When Hf2Ni3CuAl2 (#156) is calculated with HSE, the DOS near E_F (about ±0.2 eV) is 0.254 states/eV per atom.
We ran r²SCAN on Heusler MnRu2Ga (remark: not the ground state) and found that its DOS near E_F (about ±0.2 eV) is 0.425 states/eV per atom, its average Fermi velocity is 3.706 10⁵ m/s, its spin polarization around the Fermi energy is 69.82 % and its highest spin moment of any atom is 3.053 μB.
When the Nb3W3Mo2 (100) surface (#71) (d_slab = 9.0 Å) is calculated with GGA-PBEsol, the DOS near E_F (about ±0.2 eV) is 0.743 states/eV per atom.
We ran HSE on LaY4P5 (#71) and found that its DOS near E_F (about ±0.2 eV) is 0.040 states/eV per atom.
We ran HSE on the (11-20) surface of LaRuCo2 (R3m) (4.1 Å film) and found that its DOS near E_F (about ±0.2 eV) is 0.425 states/eV per atom, its spin polarization around the Fermi energy is -16.99 % and its highest spin moment of any atom is 2.119 μB.
When the MgLaAu2Zn2 (10-10) surface (#164) (d_slab = 7.8 Å) is calculated with AM05, the DOS near E_F (about ±0.2 eV) is 0.654 states/eV per atom.
When a (101) slab of GdCo2B2 (≈10 Å thick, Co → Ir substitution at the outermost Co sites) is calculated with HSEsol, the DOS near E_F (about ±0.2 eV) is 0.235 states/eV per atom, the spin polarization around the Fermi energy is 33.44 % and the highest spin moment of any atom is 7.094 μB.
When the Co2PtSi2 (100) surface (#127) (d_slab = 9.9 Å) is calculated with r²SCAN, the DOS near E_F (about ±0.2 eV) is 0.491 states/eV per atom, the spin polarization around the Fermi energy is -0.95 % and the highest spin moment of any atom is 1.565 μB.
We ran vdW-DF-cx on a (101) slab of Ti3Mo2Zn (approximately 9 Å thick, {310} in cubic notation, with zirconium replacing the outermost titanium) and found that its DOS near E_F (about ±0.2 eV) is 1.068 states/eV per atom.
We ran GGA-PBEsol on the NiZn2Al6 (10-10) surface (#189) (d_slab = 17.9 Å) (remark: doubtful: the k-mesh, or the interpolation on it, may be too coarse) and found that its DOS near E_F (about ±0.2 eV) is 0.307 states/eV per atom.
We ran HSE on a (11-20) slab of TiAuAl (≈11 Å thick, Al → Ga substitution at the outermost Al sites) and found that its DOS near E_F (about ±0.2 eV) is 0.341 states/eV per atom, its spin polarization around the Fermi energy is -8.82 % and its highest spin moment of any atom is 1.094 μB.
We ran r²SCAN on the MgPd2Ga (110) surface (#225) (d_slab = 8.7 Å) and found that its DOS near E_F (about ±0.2 eV) is 0.408 states/eV per atom.